DFT results

## CrN (101) surface (space group No. 71), N-terminated, with Cr beneath
DFT-r2SCAN results
local magnetic moment of the topmost Cr atoms: 1.85 Bohr magnetons